* LaZn5 (Cmmm, #65): r²SCAN reflectivity (450 nm) 67 %, reflectivity (550 nm) 71 %, reflectivity (633 nm) 72 %, reflectivity (650 nm) 72 %